tungsten (W) (space group Pm-3n, No. 223), diffusion of interstitial copper | PBEsol on r2SCAN geometries (remark: the same calculation in r2SCAN missed its lab check) | highest saddle-point energy relative to the substitutional solute 5.30 eV
aqueous reaction of HCl with Zr(OH)3-NHZr(OH)3 (a model cluster for the oxidised surface of zirconium nitride) that breaks the Zr–N bond, pathway with the new ligand coordinating to the metal first, 3 additional explicit waters, preformed etchant complex at 1 mol/L | PBE0-D3(BJ)/SMD//B3LYP-D4 (remark: this method missed its lab check; rough, as its top isn't a saddle; the metal has fewer neighbors than in many solids, so may react far more easily than its film; the metal may hold too few waters; ωB97M-V's barriers on metals are below measured ones; forms with a further bridge, which can be much lower, were left out) | ΔG‡ at 25 °C (maximum rise in G from the reactants or any prior minimum) 52.5 kJ/mol | base-10 logarithm of the per-bond Eyring rate in s⁻¹ at 25 °C and a pre-associated etchant concentration of 1 mol L⁻¹ 3.6
rutile TiO2 with 2 Y for Ti and 1 O vacancy in 8 formula units, lowest arrangement found, (110) film at -2% biaxial strain, space group P1, the ideal rutile cell's axes a ≤ b, single domain at 0 K and fixed strain | LDA (remark: the same calculation in r2SCAN+rVV10 missed its lab check; for one orientation of the dopants; the cell is polar, so this may be a frozen ferroelectric's response; undoped rutile TiO2 comes out much too soft) | ⟨εs⟩ 30.5 | out-of-plane ε(0) 15.5 | εa(0) 30.9 | static permittivity εb 24.2 | static dielectric constant along c 36.4
second intermediate in the aqueous cleavage of the B-N bond of B(OH)2-NHSiH3 (a cluster model of SiBN) by water (helped by H3PO4), 3 further explicit waters, etchant at 1 mol/L, associative path; at this point: adduct | ωB97M-V/SMD//B3LYP-D4 | Wiberg bond order (WBO) of the boron–nitrogen bond to the leaving group 0.59 | central B atomic charge (IAO) 0.86 e | IAO partial charge of the leaving nitrogen atom -0.86 e